Calculated properties

When an isolated [10-10] wire in vacuum, 0.61 nm in diameter, of ruthenium metal in P6_3/mmc (periodic cell containing 10 atoms) is calculated with RPBE on rescaled r2SCAN geometries (remark: not checked against measurements), the energy per atom relative to the bulk crystal at 0 K is 1.627 eV atom⁻¹ and the effective surface energy γ_eff at 0 K (excess energy per nominal area) is 2.86 J/m2. When an isolated 3.04 nm thick (100) slab of copper in Fm-3m (number of atomic layers N = 17) is calculated with RPBE on rescaled r2SCAN geometries (remark: not checked against measurements), the energy per atom relative to the bulk crystal at 0 K is 0.060 eV atom⁻¹ and the effective surface energy γ_eff at 0 K (excess energy per nominal area) is 1.21 J/m2. When an isolated [100] wire in vacuum, 1.03 nm in diameter, of aluminum in Fm-3m (periodic cell containing 21 atoms) is calculated with r²SCAN (remark: not checked against measurements), the energy per atom relative to the bulk crystal at 0 K is 0.486 eV atom⁻¹ and the effective surface energy γ_eff at 0 K (excess energy per nominal area) is 1.26 J/m2. We ran RPBE on rescaled r2SCAN geometries on an isolated [001] wire in vacuum, 0.74 nm in diameter, of nickel monosilicide in Pnma (modeled as a periodic Ni10Si10 cell of 20 atoms) (remark: not checked against measurements; partly reconstructed from the ideal cut) and found that its energy per atom relative to the bulk crystal at 0 K is 0.704 eV atom⁻¹ and its effective surface energy γ_eff at 0 K (excess energy per nominal area) is 1.69 J/m2. When an isolated [0001] wire in vacuum, 0.85 nm in diameter, of cobalt in P6_3/mmc (periodic cell containing 22 atoms) is calculated with PBEsol (remark: not checked against measurements), the energy per atom relative to the bulk crystal at 0 K is 0.932 eV atom⁻¹ and the effective surface energy γ_eff at 0 K (excess energy per nominal area) is 3.09 J/m2. We ran PBEsol on rescaled r2SCAN geometries on an isolated [110] wire in vacuum, 0.83 nm in diameter, of tantalum metal in Im-3m (periodic cell containing 14 atoms) (remark: not checked against measurements) and found that its energy per atom relative to the bulk crystal at 0 K is 1.602 eV atom⁻¹ and its effective surface energy γ_eff at 0 K (excess energy per nominal area) is 2.99 J/m2. When an isolated [111] wire in vacuum, 1.64 nm in diameter, of molybdenum in Im-3m (periodic cell containing 37 atoms) is calculated with r²SCAN (remark: not checked against measurements), the energy per atom relative to the bulk crystal at 0 K is 0.758 eV atom⁻¹ and the effective surface energy γ_eff at 0 K (excess energy per nominal area) is 3.18 J/m2. When an isolated 1.87 nm thick (101) slab of copper dialuminide in I4/mcm (30 atomic layers thick, Al surface and Cu subsurface layers on each side, 0.34 Å apart before relaxation) is calculated with PBEsol on rescaled r2SCAN geometries (remark: not checked against measurements), the energy per atom relative to the bulk crystal at 0 K is 0.128 eV atom⁻¹ and the effective surface energy γ_eff at 0 K (excess energy per nominal area) is 1.33 J/m2. When an isolated [110] wire in vacuum, 1.83 nm in diameter, of rhodium aluminide in Pm-3m (modeled as a periodic Al42Rh42 cell of 84 atoms) is calculated with PBEsol on rescaled r2SCAN geometries (remark: not checked against measurements), the energy per atom relative to the bulk crystal at 0 K is 0.464 eV atom⁻¹ and the effective surface energy γ_eff at 0 K (excess energy per nominal area) is 2.59 J/m2. When an isolated [2-1-10] wire in vacuum, 0.48 nm in diameter, of tantalum disilicide in P6_222 (modeled as a periodic Ta2Si4 cell of 6 atoms) is calculated with PBEsol on rescaled r2SCAN geometries (remark: not checked against measurements; partly reconstructed from the ideal cut), the energy per atom relative to the bulk crystal at 0 K is 1.638 eV atom⁻¹ and the effective surface energy γ_eff at 0 K (excess energy per nominal area) is 2.19 J/m2. When an isolated [110] wire in vacuum, 0.63 nm in diameter, of nickel disilicide in Fm-3m (modeled as a periodic Ni3Si6 cell of 9 atoms) is calculated with PBEsol on rescaled r2SCAN geometries (remark: not checked against measurements), the energy per atom relative to the bulk crystal at 0 K is 0.911 eV atom⁻¹ and the effective surface energy γ_eff at 0 K (excess energy per nominal area) is 1.75 J/m2. We ran RPBE on rescaled r2SCAN geometries on an isolated [110] wire in vacuum, 1.46 nm in diameter, of nickel monoaluminide in Pm-3m (modeled as a periodic Al29Ni29 cell of 58 atoms) (remark: not checked against measurements) and found that its energy per atom relative to the bulk crystal at 0 K is 0.390 eV atom⁻¹ and its effective surface energy γ_eff at 0 K (excess energy per nominal area) is 1.88 J/m2. We ran PBEsol on rescaled r2SCAN geometries on an isolated [100] wire in vacuum, 0.8 nm in diameter, of scandium trialuminide in Pm-3m (modeled as a periodic Al9Sc3 cell of 12 atoms) (remark: not checked against measurements) and found that its energy per atom relative to the bulk crystal at 0 K is 0.977 eV atom⁻¹ and its effective surface energy γ_eff at 0 K (excess energy per nominal area) is 1.84 J/m2. We ran r²SCAN on a free-standing 0.97 nm diameter [10-10] nanowire of WC in P-6m2 (36 atoms per repeat, as W18C18) (remark: not checked against measurements) and found that its energy per atom relative to the bulk crystal at 0 K is 1.228 eV atom⁻¹ and its effective surface energy γ_eff at 0 K (excess energy per nominal area) is 4.58 J/m2. When an isolated 1.83 nm thick (111) slab of titanium mononitride in Fm-3m (15 atomic planes, top and bottom surfaces terminated by titanium) is calculated with r²SCAN (remark: not checked against measurements; magnetic here, unlike the bulk, perhaps spuriously), the energy per atom relative to the bulk crystal at 0 K (excess atoms referenced to Ti metal) is 0.118 eV atom⁻¹ and the excess energy normalised by nominal surface area (T = 0 K, extra atoms referred to titanium metal) is 1.82 J/m2. When an isolated 0.5 nm thick (100) slab of niobium metal in Im-3m (number of atomic layers N = 3) is calculated with RPBE on rescaled r2SCAN geometries (remark: not checked against measurements), the energy per atom relative to the bulk crystal at 0 K is 0.950 eV atom⁻¹ and the effective surface energy γ_eff at 0 K (excess energy per nominal area) is 2.05 J/m2. When an isolated [100] wire in vacuum, 0.58 nm in diameter, of ruthenium aluminide in Pm-3m (modeled as a periodic Al3Ru3 cell of 6 atoms) is calculated with RPBE on rescaled r2SCAN geometries (remark: not checked against measurements), the energy per atom relative to the bulk crystal at 0 K is 1.396 eV atom⁻¹ and the effective surface energy γ_eff at 0 K (excess energy per nominal area) is 2.40 J/m2. We ran r²SCAN on an isolated 0.32 nm thick (11-20) slab of palladium silicide in P-62m (thickness: 5 atomic layers, non-equivalent faces, top termination: Pd, cut 0.44 Å above the next Pd layer) (remark: not checked against measurements) and found that its energy per atom relative to the bulk crystal at 0 K is 0.853 eV atom⁻¹ and its effective surface energy γ_eff at 0 K (excess energy per nominal area) is 1.56 J/m2. We ran PBEsol on rescaled r2SCAN geometries on an isolated [100] wire in vacuum, 0.78 nm in diameter, of niobium phosphide in I4_1md (modeled as a periodic Nb5P5 cell of 10 atoms) (remark: not checked against measurements) and found that its energy per atom relative to the bulk crystal at 0 K is 1.128 eV atom⁻¹ and its effective surface energy γ_eff at 0 K (excess energy per nominal area) is 2.23 J/m2. When an isolated 2.28 nm thick (001) slab of tantalum phosphide in I4_1md (16 atomic layers thick, inequivalent surfaces, Ta termination on top) is calculated with r²SCAN (remark: not checked against measurements; magnetic here, unlike the bulk, perhaps spuriously), the energy per atom relative to the bulk crystal at 0 K is 0.223 eV atom⁻¹ and the effective surface energy γ_eff at 0 K (excess energy per nominal area) is 2.59 J/m2. We ran RPBE on rescaled r2SCAN geometries on an isolated 2.96 nm thick (110) slab of IrAl in Pm-3m (number of atomic layers N = 14) (remark: not checked against measurements) and found that its energy per atom relative to the bulk crystal at 0 K is 0.093 eV atom⁻¹ and its effective surface energy γ_eff at 0 K (excess energy per nominal area) is 1.60 J/m2. When an isolated 3.05 nm thick (110) slab of platinum in Fm-3m (number of atomic layers N = 22) is calculated with PBEsol (remark: not checked against measurements), the energy per atom relative to the bulk crystal at 0 K is 0.141 eV atom⁻¹ and the effective surface energy γ_eff at 0 K (excess energy per nominal area) is 2.29 J/m2. We ran RPBE on rescaled r2SCAN geometries on a free-standing 0.49 nm thick (100) film of PtAl in P213 (4 atomic layers, both faces Al/Pt-terminated and cut 0.92 Å above the next Al/Pt layer) (remark: not checked against measurements) and found that its energy per atom relative to the bulk crystal at 0 K is 0.460 eV atom⁻¹ and its effective surface energy γ_eff at 0 K (excess energy per nominal area) is 1.21 J/m2. When an isolated 0.44 nm thick (101) slab of titanium trialuminide in I4/mmm (D022 structure, 5 atomic layers, both faces Al-terminated and cut 0.87 Å above the next Al layer) is calculated with RPBE on rescaled r2SCAN geometries (remark: not checked against measurements), the energy per atom relative to the bulk crystal at 0 K (excess atoms referenced to Al metal) is 0.666 eV atom⁻¹ and the excess energy normalised by nominal surface area (T = 0 K, extra atoms referred to aluminum metal) is 1.45 J/m2.